According to r2SCAN-D4//rev-vdW-DF2, the sublimation Al3(C4H9O)3Cl6(s) → Al3(C4H9O)3Cl6(g) (C4H9O has SMILES CCCC[O-]) (molecular crystal, P-1, Z = 4 (primitive cell), ordered model of the disordered structure) (remark: the same calculation in rev-vdW-DF2 missed its lab check on differences between like compounds) has a sublimation energy excluding zero-point and thermal contributions of 135.2 kJ mol⁻¹, a Δ_subH at 298 K (approximated by static Δ_subE − 2RT) of 130.2 kJ mol⁻¹ and a D4 dispersion correction to the static sublimation energy of 84.1 kJ mol⁻¹. According to r2SCAN+rVV10//rev-vdW-DF2, solid Hf(C5Me5)(C6H13N2)(Me)2 (C6H13N2 has SMILES CCN=C(C)[N-]CC) (molecular lattice, space group P212121, primitive-cell Z = 4) (remark: the same calculation in rev-vdW-DF2 missed its lab check on differences between like compounds) has a sublimation energy excluding zero-point and thermal contributions of 126.1 kJ mol⁻¹ and a Δ_subH at 298 K (approximated by static Δ_subE − 2RT) of 121.2 kJ mol⁻¹. At the PBE0-D4//rev-vdW-DF2 level, solid Ga(C11H24N3)3 (C11H24N3 has SMILES CCN(CC)C(=NC(C)C)[N-]C(C)C) (molecular crystal, space group C2/c, 2 formula units per primitive cell, hypothetical packing copied from the In analogue) (remark: the same calculation in rev-vdW-DF2 missed its lab check on differences between like compounds) shows a sublimation energy excluding zero-point and thermal contributions of 129.0 kJ mol⁻¹, a Δ_subH at 298 K (approximated by static Δ_subE − 2RT) of 124.1 kJ mol⁻¹ and a D4 dispersion correction to the static sublimation energy of 161.6 kJ mol⁻¹. According to r2SCAN+rVV10//rev-vdW-DF2, solid Ti(C5H12N3)2(C5H5)Cl (C5H12N3 has SMILES CN(C)C(=[N-])N(C)C) (P21/c molecular crystal with 4 formula units in the primitive unit cell) (remark: the same calculation in rev-vdW-DF2 missed its lab check on differences between like compounds) has a sublimation energy excluding zero-point and thermal contributions of 174.0 kJ mol⁻¹ and a Δ_subH at 298 K (approximated by static Δ_subE − 2RT) of 169.1 kJ mol⁻¹. At the r2SCAN+rVV10//rev-vdW-DF2 level, the Ru(C6H4F3S)(C5H5) crystal (P-1 molecular crystal with 2 formula units in the primitive unit cell) (remark: the same calculation in rev-vdW-DF2 missed its lab check on differences between like compounds) shows a sublimation energy excluding zero-point and thermal contributions of 103.6 kJ mol⁻¹ and a solid-to-gas enthalpy change at 298 K of 97.9 kJ mol⁻¹. At the r2SCAN-D4//rev-vdW-DF2 level, solid Zr(C6H7N2)2(NMe2)2 (C6H7N2 has SMILES CN=c1cccc[n-]1) (molecular crystal, space group Fdd2, 2 formula units per primitive cell, hypothetical packing copied from the Ti analogue) (remark: the same calculation in rev-vdW-DF2 missed its lab check on differences between like compounds) shows a sublimation energy excluding zero-point and thermal contributions of 119.8 kJ mol⁻¹, a Δ_subH at 298 K (approximated by static Δ_subE − 2RT) of 114.8 kJ mol⁻¹ and a D4 dispersion correction to the static sublimation energy of 81.7 kJ mol⁻¹. According to rev-vdW-DF2, the Mn(CO)4(NO) crystal (C2/c molecular crystal with 2 formula units in the primitive unit cell) (remark: this method missed its lab check on differences between like compounds; the crystal's bond lengths may be wrong, to judge by measurements; this functional's sublimation energies depend on the pseudopotentials) has a sublimation energy excluding zero-point and thermal contributions of 55.8 kJ mol⁻¹, a solid-to-gas enthalpy change at 298 K of 51.0 kJ mol⁻¹, an E_coh (relative to isolated molecules at the in-crystal geometry) of 56.1 kJ mol⁻¹ and a conformational energy change from the in-crystal to the relaxed gas-phase geometry of -0.3 kJ mol⁻¹. At the r2SCAN+rVV10//rev-vdW-DF2 level, solid Mo(C8H12Ge)(CO)3 (C8H12Ge has SMILES [CH2-][Ge]([CH3])([CH3])[c]1cc[cH-]c1) (molecular crystal, space group P-1, 4 formula units per primitive cell) (remark: the same calculation in rev-vdW-DF2 missed its lab check on differences between like compounds) shows a sublimation energy excluding zero-point and thermal contributions of 106.2 kJ mol⁻¹ and a Δ_subH at 298 K (approximated by static Δ_subE − 2RT) of 101.2 kJ mol⁻¹. According to rev-vdW-DF2, solid Ti(C9H15N2)(C5H4tBu)Cl2 (C9H15N2 has SMILES CC(C)c1cc(C(C)C)[n-]n1) (molecular crystal, space group C2/c, 4 formula units per primitive cell) (remark: this method missed its lab check on differences between like compounds; this functional's sublimation energies depend on the pseudopotentials) has a sublimation energy excluding zero-point and thermal contributions of 140.5 kJ mol⁻¹, a Δ_subH at 298 K (approximated by static Δ_subE − 2RT) of 135.6 kJ mol⁻¹, an E_coh (relative to isolated molecules at the in-crystal geometry) of 150.0 kJ mol⁻¹ and a conformational energy change from the in-crystal to the relaxed gas-phase geometry of -9.5 kJ mol⁻¹. At the r2SCAN-D4//rev-vdW-DF2 level, the sublimation 1/2 Ag2(C10H19N2)2(s) → AgC10H19N2(g) (C10H19N2 has SMILES CC(C)(C)N=C1CCC(C)(C)[N-]1) (P21/c molecular crystal with 2 formula units in the primitive unit cell) (remark: the same calculation in rev-vdW-DF2 missed its lab check on differences between like compounds) shows a sublimation energy excluding zero-point and thermal contributions of 263.2 kJ mol⁻¹ and a Δ_subH at 298 K (approximated by static Δ_subE − 2RT) of 258.2 kJ mol⁻¹. According to PBE0-D4//rev-vdW-DF2, solid Mo(C5H5)(allyl)(CO)2 (molecular crystal, space group P21/c, 8 formula units per primitive cell, hypothetical packing copied from the Cr analogue, an ordered model of a disordered crystal) (remark: the same calculation in rev-vdW-DF2 missed its lab check on differences between like compounds) has a sublimation energy excluding zero-point and thermal contributions of 85.3 kJ mol⁻¹, a Δ_subH at 298 K (approximated by static Δ_subE − 2RT) of 80.4 kJ mol⁻¹ and a D4 dispersion correction to the static sublimation energy of 84.5 kJ mol⁻¹. According to r2SCAN+rVV10//rev-vdW-DF2, the Ru(C11H16N)2 crystal (molecular crystal, space group P21212, 2 formula units per primitive cell, hypothetical packing copied from the Fe analogue) (remark: the same calculation in rev-vdW-DF2 missed its lab check on differences between like compounds) has a sublimation energy excluding zero-point and thermal contributions of 138.0 kJ mol⁻¹ and a Δ_subH at 298 K (approximated by static Δ_subE − 2RT) of 133.1 kJ mol⁻¹. At the PBE0-D4//rev-vdW-DF2 level, the sublimation Mn2(C4H14NSi2)4(s) → Mn2(C4H14NSi2)4(g) (C4H14NSi2 has SMILES C[SiH](C)[N-][SiH](C)C) (crystalline molecular solid, P-1 symmetry, primitive-cell Z = 1) (remark: the same calculation in rev-vdW-DF2 missed its lab check on differences between like compounds; the crystal's bond lengths may be wrong, to judge by measurements) shows a sublimation energy excluding zero-point and thermal contributions of 152.0 kJ mol⁻¹, a Δ_subH at 298 K (approximated by static Δ_subE − 2RT) of 147.0 kJ mol⁻¹ and a D4 dispersion correction to the static sublimation energy of 179.0 kJ mol⁻¹. At the PBE0-D4//rev-vdW-DF2 level, the sublimation 1/2 Hf2(C5H12N3)6Cl2(s) → HfC15ClH36N9(g) (C5H12N3 has SMILES CN(C)C(=[N-])N(C)C) (crystalline molecular solid, P-1 symmetry, primitive-cell Z = 1) (remark: the same calculation in rev-vdW-DF2 missed its lab check on differences between like compounds) shows a sublimation energy excluding zero-point and thermal contributions of 177.0 kJ mol⁻¹ and a Δ_subH at 298 K (approximated by static Δ_subE − 2RT) of 172.0 kJ mol⁻¹. According to r2SCAN-D4//rev-vdW-DF2, solid Zr(C7H7)2Cl2 (C7H7 has SMILES C=Cc1cc[cH-]c1) (C2/c molecular crystal with 2 formula units in the primitive unit cell) (remark: the same calculation in rev-vdW-DF2 missed its lab check on differences between like compounds) has a sublimation energy excluding zero-point and thermal contributions of 117.2 kJ mol⁻¹, a solid-to-gas enthalpy change at 298 K of 112.6 kJ mol⁻¹ and a D4 dispersion correction to the static sublimation energy of 64.8 kJ mol⁻¹. According to rev-vdW-DF2, the sublimation 1/2 Zn2(C10H12NO)2(Et)2(s) → ZnC12H17NO(g) (C10H12NO has SMILES CC(C)N=c1cccccc1[O-]) (crystalline molecular solid, P-1 symmetry, primitive-cell Z = 1) (remark: this method missed its lab check on differences between like compounds; this functional's sublimation energies depend on the pseudopotentials) has a sublimation energy excluding zero-point and thermal contributions of 117.4 kJ mol⁻¹ and a Δ_subH at 298 K (approximated by static Δ_subE − 2RT) of 112.5 kJ mol⁻¹.